Simulation summary

bare (110) face of NiAl, surface Al atom (bonded to 6 Ni and Al, and to 2 F of the adsorbate; 0.3 Å above the adsorbate-free surface's top heavy atom) beside reacted SF4 (split into S (on Al and Ni), 2 × F (on Al and Ni) and 2 × F (on Al)), adsorbed at an areal density of 1.08/nm² by r2SCAN ΔSCF on r2SCAN+rVV10 geometries (remark: its lab check passed, but had no case like this; other products may be lower) -> ΔBE(Al 2p3/2) vs. the substrate peak 0.96 eV, initial-state contribution to the Al 2p3/2 core-level shift relative to the substrate peak 0.78 eV, Al 2p3/2 core-level shift from the substrate line (final-state part only) 0.18 eV
bare (110) face of RuAl, surface Al atom (bonded to 6 Ru and 4 Al, and to Si of the adsorbate; 0.1 Å below the adsorbate-free surface's top heavy atom) beside reacted SiMeCl3 (split into CH3Si (on Al and Ru) and 3 × Cl (on Al and Ru)), adsorbed at an areal density of 1.00/nm² by PBEsol ΔSCF on r2SCAN+rVV10 geometries (remark: its lab check passed, but had no case like this; other products may be lower) -> ΔBE(Al 2p3/2) vs. the substrate peak 0.34 eV
amorphous Al<sub>2</sub>O<sub>3</sub> surface at a coverage of 7.2 F atoms per nm², surface Al atom (bonded to F and 3 O, and to N of the adsorbate; 1.5 Å below the adsorbate-free surface's top heavy atom) beside intact adsorbed SiMe3(NMe2), adsorbed at an areal density of 0.90/nm² by PBEsol ΔSCF on r2SCAN+rVV10 geometries (remark: its lab check passed, but had no case like this; one small patch, and a learned potential made the glass; the surface is metastable, as it has a lower form; a bond of the surface opens) -> ΔBE(Al 2p3/2) vs. the substrate peak 0.47 eV
bare AlN(10-10), surface Al atom (bonded to H and 3 N; 0.1 Å above the adsorbate-free surface's top heavy atom) beside reacted H2 (split into H (on N) and H (on Al)), coverage 1.08 per nm² by HSE06 ΔSCF on r2SCAN+rVV10 geometries (remark: its lab check passed, but had no case like this; other products may be lower) -> ΔBE(Al 2p3/2) vs. the substrate peak -0.28 eV